Computed values

Q: What does SCAN give for Li2PbNb2O7 (space group I4/mmm)?
A: The hole conductivity effective mass (directional harmonic mean) is 1.144 mₑ.

Q: What does DFT (PBEsol) give for K2ZnH4 (space group I4/mmm) (remark: doubtful)?
A: The hole conductivity effective mass (directional harmonic mean) is 0.413 mₑ.

Task: estimate the DFT (PBEsol) result for NaLiSc2S4 (space group P3m1) (-1.5% (0001) biaxial strain).
Answer: hole conductivity effective mass (directional harmonic mean) 0.480 mₑ, strain energy per atom 4.091 meV/atom and average in-plane stress (tensile positive) -2.305 GPa

Q: What does mBJ give for Sr2MgAsPO8 (space group R3m)?
A: The hole conductivity effective mass (directional harmonic mean) is 6.551 mₑ.

Task: estimate the DFT (PBEsol) result for RbSbF4 (space group C2) (using the CsSbF4 cell parameters) (remark: doubtful: two programs disagree under PBEsol).
Answer: hole conductivity effective mass (directional harmonic mean) 7.149 mₑ

Q: What does vdW-DF give for LaGaH4F2 (space group I4/mmm)?
A: The hole conductivity effective mass (directional harmonic mean) is 0.553 mₑ.

Q: What does HISS+SOC give for CH3F (space group P21/c) (remark: doubtful)?
A: The hole conductivity effective mass (directional harmonic mean) is 2.620 mₑ.

Task: estimate the r2SCAN meta-GGA result for LaLu2TaO7 (space group Cmcm).
Answer: hole conductivity effective mass (directional harmonic mean) 1.487 mₑ and optical transition energy (median) 9.189 eV